Simulation summary

Formula; System; Functional; Remark; Result
vitreous InGaZnO4; reaction In-O + NH3 → In-NH2 + H-O of one molecule with one In-O bond, at one 2.14 Å bond picked as typical, with the attacked In bonded to 6 O, and the leaving O to 1 Ga and 2 In at angles of 120° and 131° to the bond; rev-vdW-DF2 on r2SCAN+rVV10 geometries; "the same calculation in r2SCAN+rVV10 missed its lab check on reaction energies; a learned potential made the glass; other bonds change too; the search is unsure in glasses with a metal"; reaction energy (from the free gas and the empty glass, negative if favourable) 1.65 eV
CH2CHCH2* → CH2CHCH* + H* on Al/Cu-terminated θ-CuAl2(101); -; RPBE//rev-vdW-DF2; "not checked against measurements; the surface itself rearranges"; reaction energy (each species adsorbed separately) 0.34 eV
breakdown of Mo(PF3)6* into Mo(PF3)5* and PF3* on an Mo(110) surface carrying a preadsorbed I layer of 3.4 atoms per nm²; 1.75 nm² cell; rev-vdW-DF2; "this method puts whole depositions too far uphill; a ligand is bound by another atom than usual; an adsorbed state may be short-lived"; reaction energy (each species adsorbed separately) -1.91 eV
reaction Ni(tmeda)Cl* + AlH(CH3)2Cl* → Ni(tmeda)(CH3)Cl* + AlH(CH3)Cl* on Al-terminated Ni2Al3(10-11); tmeda: tetramethylethylenediamine; RPBE//rev-vdW-DF2; "this method puts whole depositions too far uphill; a bond is so stretched that an adsorbate may be little more than its pieces"; reaction energy (each species adsorbed separately) 0.49 eV
(10-10)-oriented AlN with one Al–NH2 bond per surface Al and one N–H bond per surface N; etch step *Al + *NH2 + HCl(g) + H2O(g) → *Al-Cl + H2O(g) + NH3(g) (HCl turning NH2 into NH3, with H2O as the proton's relay), 0.93 nm² cell; r2SCAN+rVV10; not checked against measurements; "reaction energy (from the separated reactants to the separated products) -0.92 eV; reaction energy (from the separated reactants to the separated products, at the best site found) -1.03 eV; reaction energy (from the separated reactants to the adsorbed products, before desorption) -1.89 eV; desorption energy of both gaseous products 0.96 eV"
OH-covered bixbyite In2O3(111), bridging OH site density 3.4 per nm²; reaction O-H* + Ta(NMe2)5 → O-Ta(NMe2)4* + HNMe2 (first ligand exchange), 1.78 nm² cell; HSE06-D3(BJ)//r2SCAN+rVV10; "not checked against measurements; charge probably enters the slab's conduction band, so it's sensitive to the k-mesh and method"; "reaction energy (from the separated reactants to the adsorbed products, before desorption) -2.26 eV; desorption energy of the gaseous product 0.58 eV"
CO2* → CO* + O* on Ir(211) at a CO precoverage of 9.1 nm⁻²; 1.09 nm² cell; rev-vdW-DF2; not checked against measurements; reaction energy (each species adsorbed separately) 0.35 eV
the reaction Co(EtCp)2* → Co(cyclo[C(CHCH3)CHCHCHCH])(EtCp)* + H* on Co/Si-terminated CoSi2(110); -; optB88-vdW//rev-vdW-DF2; this method puts whole depositions too far uphill; reaction energy (each species adsorbed separately) 0.26 eV
uncovered Pt(111) surface; "reaction Br* + H* → HBr (ligand's removal by adsorbed hydrogen; following HBr → Br* + H*), 1.07 nm² cell"; RPBE//r2SCAN+rVV10; "not checked against measurements; its electronic state is in doubt"; reaction energy (to the separated products) 0.68 eV
amorphous SnO2; reaction Sn-O + NH3 → Sn-NH2 + H-O of one molecule with one Sn-O bond, at one 2.06 Å bond picked as typical, with the attacked Sn bonded to 5 O, and the leaving O to 3 Sn at angles of 119° and 131° to the bond; PBE0-D3(BJ) on r2SCAN+rVV10 geometries; "the same calculation in r2SCAN+rVV10 missed its lab check on reaction energies; a learned potential made the glass; other bonds change too; the search is unsure in glasses with a metal"; reaction energy (from the free gas and the empty glass, negative if favourable) 1.95 eV
otherwise clean Si(001)-2×1, strained by +3.0% in its plane; "reaction SiH2Cl* → SiH2* + Cl* (decomposition of an adsorbed fragment; the group's Cl moves to a surface Si atom that is three or more bonds from its site, and its Si atom bonds to a surface Si atom that is two bonds from its site) at the two atoms of one dimer (Si-SiH2Cl and Si-Cl), 2.51 nm² cell"; r2SCAN+rVV10; "not checked against measurements; a bare dimer is flat rather than buckled in some state; on this stretched face a flat dimer may be lower; the path was followed in a higher electronic state; the reference surface relaxed to a lower form"; reaction energy -0.70 eV
vitreous WO3; reaction W-O + H2O → W-OH + H-O of one molecule with one W-O bond, at one 1.84 Å bond picked for a low product, with the attacked W bonded to 4 O, and the leaving O to 2 W at an angle of 122° to the bond; r2SCAN+rVV10; "this method missed its lab check on reaction energies; a learned potential made the glass; its cells are open ones, with large voids; the search is unsure in glasses with a metal"; reaction energy (from the free gas and the empty glass, negative if favourable) -1.32 eV